SiMe3Cl adsorbed on fluorinated α-Al2O3(0001), with 5.1 terminal F and 5.1 bridging F per nm², adsorbed without dissociation, 0.73/nm² by r²SCAN+rVV10 -> deformation energy of the surface 0.75 eV, deformation energy of the adsorbate 0.15 eV, interaction energy of the deformed adsorbate and surface -1.75 eV, nonlocal dispersion term of the adsorption energy -0.36 eV
Si, F interstitial complexed with Sn at a substitutional site, N↑ − N↓ equivalent to 1 μB at q = 0 and 0 μB at q = -1, higher-lying local minimum at q = 0 by HISS (remark: one charge is never the lowest (negative U); from an extrapolated curve; such barriers missed their lab check, and real ones can be far lower) -> classical capture barrier from the configuration-coordinate curves (hole capture at charge -1) 0.06 eV
surface reaction CH3OH_ads → CH3O_ads + H_ads on Mo(321) with 2.7 × 10¹⁴ cm⁻² of preadsorbed CH2CHCH2, simulation cell of 1.11 nm² in the surface plane by harmonic transition-state theory on r²SCAN+rVV10//rev-vdW-DF2 (remark: the same calculation in rev-vdW-DF2 missed its lab check on clean surfaces' barriers; any barrier to entering the layer is left out) -> log10 of the reaction probability per collision from the gas (300 °C, if the layer doesn't block it) 0.0
V_Ga near the interface of pseudomorphic Al0.5Ga0.5N on GaN(0001), GaN side of interface 1, the Ga-face (0001) of GaN facing Al0.5Ga0.5N, 1.0 Å in, 4 N neighbours by HSE06 (remark: one site in one model; this method missed its lab check) -> isotropic N-14 hyperfine coupling of the atom with the most spin (charge state 0) 12.3 MHz
clean (110) face of InAs, reaction In(CH3)3(g) → In(CH3)2* + CH3* (dissociative adsorption; In(CH3)2 goes to the As atom and CH3 to the In atom) at two bonded surface atoms (bare In and bare As), 1.57 nm² slab cell by r²SCAN+rVV10 -> length of the new In-As bond in the product 2.61 Å, length of the new C-In bond in the product 2.17 Å
monoclinic ZrO2, F interstitial complexed with substitutional Nb on the Zr site, charge -1, spin 1/2, about C1 symmetry, nucleus: O with 3 Zr at 2.16 to 2.24 Å and 1 Nb at 2.24 Å, 2.24 Å from the atom with the most spin by r²SCAN on HSE06 geometries (remark: in a test radical the isotropic part was over 25% off the all-electron value) -> isotropic ¹⁷O hyperfine coupling a -5.57 MHz, axial ¹⁷O hyperfine coupling b (A∥ = a + 2b) -3.17 MHz
near-interface C dangling bond with three Si neighbours in SiO2 on the polar 4H-SiC surfaces, 0.8 Å into the 4H-SiC from interface 2, the C face, (000-1), of 4H-SiC against SiO2, total charge 0, reaction: C• + H2S → C-SH + H by LC-ωPBE (remark: one path at one site in one model; the bonds that change differ from those named; not checked against measurements) -> energy of the initial state relative to the neutral dangling bond alone and H2S in the gas 0.48 eV, energy of the transition state relative to the neutral dangling bond alone and H2S in the gas 2.75 eV
NiSi [Pnma], free-standing 1.28 nm thick (100) film, 20 atomic layers, both faces Si-terminated and cut 0.87 Å above the next Ni layer, with 5.4 N atoms/nm² adsorbed in an ordered layer on the top face by PBEsol on rescaled r²SCAN geometries (remark: partly reconstructed from the ideal cut; functionals differ widely on its moments) -> largest atomic magnetic moment 0.00 μB
ordered In0.25Al0.75As [P-43m, #215], Mo interstitial, ordered structure, atoms exchanged with the bulk elements by rev-vdW-DF2 with HSE06 band edges (remark: a lower state may be missing; not checked against measurements) -> formation energy with Fermi level in mid gap 3.39 eV, most stable charge with Fermi level in mid gap 0.00 e
HCOO/Ir(111) with 3.1 acac nm⁻² preadsorbed, 1.61 nm² cell, acac: acetylacetonate by rev-vdW-DF2 (remark: the layer has a lower arrangement that the search missed; the search may have missed a lower arrangement of the layer) -> shortest bond from adsorbate O to surface Ir 2.13 Å, O-C bond length within the adsorbate 1.26 Å, C-H bond length within the adsorbate 1.11 Å
a free-standing (101) film of 6 cation layers cut from tetragonal (P42/nmc) ZrO2, indexed on a 3.6 × 3.6 × 5.2 Å cell, bare, doped with 2 Lu for Zr and 1 O vacancy per 45 Å² cell, dopants in the second cation layer by one-shot HSE06 on r²SCAN+rVV10 orbitals and geometries (remark: not checked against measurements; the k-mesh can miss a band edge; 4f levels left out) -> ionisation energy (face near the dopants) 6.93 eV, ionisation energy (far face) 7.89 eV, electron affinity (face near the dopants) 1.44 eV, electron affinity (far face) 2.40 eV, calculated band gap (counting any surface states) 5.49 eV
bixbyite In2O3 [Ia-3, #206], substitutional Se on the O site, total spin moment of 1 μB in the +5 charge state and 0 μB in the +4 charge state by r2SCAN (remark: it has rearranged away from the named sites; one charge is never the lowest (negative U); an unsure charge correction; one charge would lose its carrier to a band; such values missed their lab check) -> effective phonon energy (charge +5, along the +5/+4 configuration coordinate) 25 meV, relaxation energy (charge +4, from the geometry of charge +5) 0.86 eV, Huang Rhys factor (charge +4, from the geometry of charge +5) 27, effective phonon energy (charge +4, along the +5/+4 configuration coordinate) 27 meV, emission width at 0 K (electron capture at charge +5) 0.43 eV
GaN(10-10) with one NH2 on each surface Ga atom and one H on each surface N atom, surface N atom (bonded to 3 Ga, and to Ga of the adsorbate; 1.7 Å below the adsorbate-free surface's top heavy atom) beside the adsorbed product of the step N-H* + GaMe3 → N-GaMe2* + CH4, adsorbed at a surface density of 1.01 × 10¹⁴ per cm² by r²SCAN+rVV10 (remark: the product may have lower forms) -> shortest bond length N-Ga 1.94 Å, longest bond length N-Ga 1.96 Å, bond length N-Ga (to the adsorbate) 2.00 Å
amorphous gallium-zinc oxide (1:5 Ga:Zn), Ga atom (bonded to 4 O; 2.80 Å from the defect) at an O vacancy holding two H (charge 0; as two H on metals; the missing O was bonded to 1 Ga and 3 Zn; nearest metals Ga at 1.6 Å, Zn at 2.1 Å, Zn at 2.2 Å, Zn at 3.0 Å and Zn at 3.5 Å) by r2SCAN (remark: such values missed their lab check; a learned potential made the glass; includes a lasting rearrangement of the glass) -> quadrupole coupling C_Q of ⁷¹Ga -18.0 MHz, field-gradient asymmetry η 0.26
o-HfO2 [Pca21, #29], substitutional La on the Hf site complexed with substitutional C on the O site, charge 0, spin 1/2, on the O site with 4 Hf at a mean 2.18 Å, about C1 symmetry, nucleus: Hf with 7 O at 1.99 to 2.61 Å and 1 C at 2.14 Å, 2.14 Å from the atom with the most spin by DD-PBE0 on HSE06 geometries (remark: the electron may be partly the host's own; the isotropic part lacks core polarization) -> isotropic ¹⁷⁷Hf hyperfine coupling a -17.1 MHz, axial ¹⁷⁷Hf hyperfine coupling b (A∥ = a + 2b) 1.01 MHz
non-crystalline MgSiO3, one N2 molecule, lowest-energy interstitial site of one cell, centre 2.5 Å from the nearest pristine host atom, shortest contact with the host N···Mg 2.44 Å by PBE0-D3(BJ) on r²SCAN+rVV10 geometries (remark: not checked against measurements; a learned potential made the glass; bonds of the glass change) -> solution energy (from the free gas, negative if bound) 0.05 eV
pristine hexagonal La2O3(0001), surface O atom (bonded to Mo of the adsorbate; 3.6 Å above the adsorbate-free surface's top heavy atom) beside reacted MoF6 (split into F5MoO (with O from the slab, on La) and F (on La)), adsorbed at a surface density of 0.83 × 10¹⁴ per cm² by PBEsol ΔSCF on r²SCAN+rVV10 geometries (remark: its lab check passed, but had no case like this; other products may be lower; a little less sure, as it converged slowly) -> core-level O 1s binding energy (from the vacuum level of the adsorbate-free surface, calibrated to one measured line) 536.72 eV
H2* dissociation to 2 H* on Ru(10-15) + 2.4 Me-amd/nm², 1.69 nm² cell, Me-amd: N,N'-dimethylacetamidinate by rev-vdW-DF2 (remark: this method missed its lab check on clean surfaces' barriers; any barrier to entering the layer is left out) -> energy of the transition state relative to the gas-phase reactant -0.15 eV
beta-Si3N4, substitutional Hf on the Si site complexed with substitutional Hf on the Si site, charge -1, spin 1/2, about C1 symmetry, nucleus: Si with 4 N at 1.67 to 1.76 Å, 2.99 Å from the atom with the most spin by r²SCAN on HSE06 geometries (remark: the isotropic part lacks core polarization) -> isotropic ²⁹Si hyperfine coupling a -12.2 MHz, axial ²⁹Si hyperfine coupling b (A∥ = a + 2b) -0.44 MHz
amorphous indium-zinc oxide (1:3 In:Zn), Zn atom (bonded to 4 O; 2.81 Å from the defect) at an O vacancy (charge +2; the missing O was bonded to 1 In and 3 Zn; nearest metals Zn at 2.1 Å, Zn at 2.1 Å, In at 2.5 Å, Zn at 2.8 Å and In at 3.3 Å) by LAK on r²SCAN geometries (remark: such values missed their lab check; a learned potential made the glass) -> quadrupole coupling C_Q of ⁶⁷Zn 33.4 MHz
reaction AlCl3* → AlCl2* + Cl* on Al-terminated RuAl(100) precovered with 1.9 dmbd per nm², 1.61 nm² cell, dmbd: 2,3-dimethylbutadiene by optB88-vdW//rev-vdW-DF2 (remark: the same calculation in rev-vdW-DF2 missed its lab check on clean surfaces' barriers; the saddle has no imaginary mode on a rigid slab; the layer rearranges into a higher form than its reference, and a lower one may exist; the clean surface's cell may differ in width; the clean surface's value is doubtful) -> energy of the transition state less that on the clean surface, both relative to the gas 0.50 eV
AlN, substitutional Zr on the Al site complexed with substitutional S on the N site, charge 0, spin 1, about C3v symmetry, nucleus: N with 4 Al at 1.92 to 1.96 Å and 1 Zr at 2.46 Å, 2.46 Å from the atom with the most spin by r²SCAN on HSE06 geometries (remark: in a test radical the isotropic part was over 25% off the all-electron value) -> isotropic ¹⁴N hyperfine coupling a 0.19 MHz, axial ¹⁴N hyperfine coupling b (A∥ = a + 2b) -0.63 MHz
4H-SiC [P63mc], vanadium (V, which isn't a vacancy) on Si's site next to interstitial H, 4H polytype, charge 0, spin 1, on the quasi-cubic site of Si, about Cs symmetry, nucleus: C with 3 Si at 1.84 Å and 1 V at 1.97 Å, 1.97 Å from the atom with the most spin, mean of 2 alike by PBEsol on HSE06 geometries -> isotropic ¹³C hyperfine coupling a -8.86 MHz, axial ¹³C hyperfine coupling b (A∥ = a + 2b) 1.60 MHz, net spin on the atom (in its Voronoi cell) 0.013 electrons
Lu-substituted polar orthorhombic HfO2 with Lu on 6.25% of cation sites and 1.56% of the O sites vacant to compensate it, (111) growth plane, +2% biaxial strain, disorder represented by a single quasi-random Hf30Lu2O63 supercell by r2SCAN (remark: not checked against measurements) -> calculated band gap (counting any defect levels) 3.99 eV